Calculated properties

- hydroxylated monoclinic ZrO2 (-111) surface with a bridging OH density of 4.5 nm⁻², inhibitor layer of aniline (bound by aniline + OH* → C6H6N* + H2O), 0.8 molecules per nm² in a 1.33 nm² surface cell: r²SCAN+rVV10 mean surface-adsorbate N-Zr bond length 2.17 Å, mean surface-adsorbate C-Zr bond length 2.82 Å, mean Bader charge of the largest adsorbed fragment of a molecule -0.63 e, μ_cell(inhibited) − μ_cell(uninhibited), positive for the positive end outward 0.01 e Å